First-principles data

According to r2SCAN, Ta₂AlC in Cm, #8 has a calculated density of 11.65 g cm⁻³, an average distance from each atom to its closest neighbor of 2.341 Å and an average bond length from Ta to its 3 closest atoms of 2.176 Å. When Ta2AlC (P63/mmc) is measured, the density is 11.82 g/cm³ (theoretical density from lattice parameters).
At the r²SCAN+rVV10 level, molybdenum trisulfide in Pnma, #62 shows a calculated density of 3.259 g cm⁻³, an average distance from each atom to its closest neighbor of 2.184 Å, a unit-cell parameter a of 14.93 Å, a cell parameter along the b axis of 4.420 Å, a lattice constant c of 5.935 Å and an average first-shell bond length around the S site of 2.261 Å.
According to r2SCAN, LaAg₂Al₃ in P6/mmm, #191 has a calculated density of 6.097 g cm⁻³, an average distance from each atom to its closest neighbor of 2.804 Å, a unit-cell parameter a of 5.598 Å, a lattice constant c of 4.371 Å and an Ag-site bond length averaged over the 6 nearest neighbours of 2.718 Å.
According to r2SCAN, Ga₄GeAs₂Se in I4̄2m, #121 has a calculated density of 5.182 g cm⁻³, an average distance from each atom to its closest neighbor of 2.443 Å, a unit-cell parameter a of 5.696 Å, a lattice constant c of 11.46 Å and an As-site bond length averaged over the 4 nearest neighbours of 2.461 Å.
At the HSE06 level, Pb6S2Te3Se in Cm shows a calculated density of 7.888 g cm⁻³, a unit-cell parameter a of 23.05 Å, a cell parameter along the b axis of 4.437 Å, a lattice constant c of 7.728 Å, a β angle of the conventional unit cell of 109.6 degrees and an average bond length from Te to its 6 closest atoms of 3.231 Å.
According to HSE06, MgBi2O6 in P-31m has a calculated density of 7.745 g cm⁻³, an average distance from each atom to its closest neighbor of 2.104 Å, a unit-cell parameter a of 5.411 Å, a lattice constant c of 4.551 Å and a Bi-site bond length averaged over the 6 nearest neighbours of 2.093 Å.
According to r2SCAN, PtAsTe in Pmn2₁, #31 has a calculated density of 9.845 g cm⁻³, an average distance from each atom to its closest neighbor of 2.591 Å, a unit-cell parameter a of 4.053 Å, a cell parameter along the b axis of 5.231 Å, a lattice constant c of 6.327 Å and an As-site bond length averaged over the 4 nearest neighbours of 2.595 Å.
At the r2SCAN level, Al₃B₂NP₄ in R3m, #160 shows a calculated density of 2.709 g cm⁻³, an average distance from each atom to its closest neighbor of 2.013 Å, a unit-cell parameter a of 3.433 Å, a lattice constant c of 43.33 Å and an average first-shell bond length around the Al site of 2.142 Å.
According to r2SCAN, Ag2Cu2Al5In3 in Fmm2 has a calculated density of 5.977 g cm⁻³, an average distance from each atom to its closest neighbor of 2.568 Å, a unit-cell parameter a of 8.528 Å, a cell parameter along the b axis of 8.533 Å, a lattice constant c of 12.56 Å and an average bond length from In to its 10 closest atoms of 2.909 Å.
According to r2SCAN, AuInS2 in P42/m has a calculated density of 5.229 g cm⁻³, an average distance from each atom to its closest neighbor of 2.359 Å, a unit-cell parameter a of 5.919 Å, a lattice constant c of 6.815 Å and an In-site bond length averaged over the 4 nearest neighbours of 2.522 Å.
According to r2SCAN, TiWMo₂Si₈ in Pmmm, #47 has a calculated density of 6.640 g cm⁻³, an average distance from each atom to its closest neighbor of 2.610 Å, a unit-cell parameter a of 3.201 Å, a cell parameter along the b axis of 6.408 Å, a lattice constant c of 7.904 Å and a Ti-site bond length averaged over the 10 nearest neighbours of 2.629 Å.
At the r2SCAN level, TaMoW₈ in P1̄, #2 shows a calculated density of 18.08 g cm⁻³, an average distance from each atom to its closest neighbor of 2.736 Å, a unit-cell parameter a of 5.269 Å, a cell parameter along the b axis of 5.275 Å, a lattice constant c of 6.924 Å and a Mo-site bond length averaged over the 8 nearest neighbours of 2.748 Å.